Calculated properties

Compound & Symmetry & Case & Functional & Result \\
\hline
FeY & P63/mmc & - & DFT-HSE06 & mean density of states in a window of roughly ±0.2 eV centred on EF 0.422 states/eV per atom; Fermi velocity averaged over the Fermi surface 6.115 10⁵ m/s; VRH shear modulus G 47.32 GPa; Young's modulus E in the Hill approximation 121.9 GPa; C11 158.8 GPa; C12 63.79 GPa \\
Al4AsSb3 & I-42m & - & DFT-HSE06 & theoretical energy band gap 1.7 eV \\
WS3 & Pbcn & at 1 GPa & TM & directionally averaged hole effective mass (harmonic mean) 2.094 mₑ \\
TiZnIn2 & P4/mmm & - & TM & V/N 18 A^3/atom \\
PbSnCd2PAs3 & P1 & +1% isotropic strain within the (001) plane & DFT-r2SCAN & elastic strain energy 1.067 meV atom⁻¹; mean biaxial stress (tension positive) 0.652 GPa \\
BiAgCa2S4 & P2/m & in the Ca2AgBiSe4 lattice & DFT-r2SCAN & ΘD (elastic) 223.0 K \\
Sn2Mg2P3Sb & C2 & - & DFT-PBEsol & conduction-band effective mass 0.11 mₑ \\
Er3Co2Zn & P4/mmm & - & PET-OMat-S (machine-learned potential) & minimum optical phonon frequency ω_min at the Γ point (imaginary modes negative) 49.03 cm⁻¹ \\